Computed values

Q: What does GGA-PBE give for the (001) MoGeSi surface [Cmcm] (7.0 Å thick film)?
A: The density of states N(E) averaged over approximately EF ± 0.2 eV is 0.745 states/eV per atom.

Task: estimate the SevenNet-0 (machine-learned potential) result for fluorine replacing oxygen (5-fold site) in BaTiO3 [P4mm] (1-in-18 doping, with -2.4% equibiaxial strain parallel to (001)).
Answer: substitutional energy -0.38 eV

Q: What does r²SCAN give for arsenic replacing sulfur (next to 2 Mo and 1 W) in NbW2MoS8 [Pmm2] (substituted fraction x = 1/32) (remark: doubtful: it includes the strain energy of another functional's geometry)?
A: The substitutional energy is 1.97 eV.

Task: estimate the r²SCAN result for Hf3ScN4 [Pm-3m].
Answer: frequency of the highest optical mode at Γ in the computed cell 511.4 cm⁻¹ and E_mix (ref. HfN and ScN, both Fm-3m) -53.82 meV per atom

Q: What does PBE+D3(BJ) give for a neutral selenium vacancy (site 2 of 2) in Mo2SSe2Te [P3m1] (simulation box of 24 atoms)?
A: The avg. 1NN radial relaxation around the defect (+ outward, − inward) is -0.042 angstrom and the maximum atomic displacement in the host lattice is 0.047 angstrom.

Task: estimate the PBE+D3 result for ordered AlAs0.5Sb0.5 [P3m1] (remark: doubtful: it includes the strain energy of another functional's geometry).
Answer: ΔHf -0.29 eV/atom

Task: estimate the GGA-PBE result for a neutral phosphorus vacancy (next to 1 Al and 3 Ga) in Ga2AlP2As [P3m1] (simulation box of 24 atoms) (remark: doubtful: the moment doesn't fit the electron count, so bands are partly filled on this k-mesh).
Answer: cell spin magnetic moment 0.555 μB and largest local magnetic moment (spin contribution) 0.038 μB

Q: What does GGA-PBEsol give for Fe6Co5Ni [Cmmm]?
A: The ΔHf is 0.00 eV/atom.

Q: What does optB88-vdW give for oxygen replacing nitrogen (site 1 of 3) in ordered W0.8Mo0.2N [P-6m2] (substituted fraction x = 1/20) (remark: doubtful: it includes the strain energy of another functional's geometry)?
A: The substitutional energy is -0.07 eV.

Task: estimate the r²SCAN result for the (001) NiAl2 surface [Immm] (4.0 Å thick film).
Answer: electron work function 4.18 eV

Q: What does r²SCAN+D3(BJ)-ATM give for antimony replacing selenium (site 1 of 2) in TiNbW2S4Se4 [P-6m2] (6.25% Sb substitution)?
A: The density of states N(E) averaged over approximately EF ± 0.4 eV is 0.448 states/eV per atom.

Q: What does r²SCAN give for In5P2AsSb2 [Cm]?
A: The shortest interatomic distance is 2.566 angstrom.

Task: estimate the GGA-PBEsol result for LiAgCo2O4 [C2/m] (remark: doubtful).
Answer: calculated smallest valence-to-conduction band gap at the same k-point 0.445 eV

Q: What does PW91 give for the (11-20) PbSnSTe surface [R3m] (8.6 Å thick film) (remark: doubtful: it includes the strain energy of another functional's geometry)?
A: The specific surface energy is 0.19 J/m2.

In the lab, bulk TeO2 (α, P41212) shows an optical gap of 3.75 eV.
Task: estimate the HSE result for the (001) α-TeO2 surface (9.3 Å thick film).
Answer: calculated band gap 3.70 eV

Q: What does GGA-PBE give for the (001) ordered Hf0.5Zr0.5O2 surface [P2_1] (5.2 Å thick film)?
A: The calculated smallest valence-to-conduction band gap at the same k-point is 3.444 eV.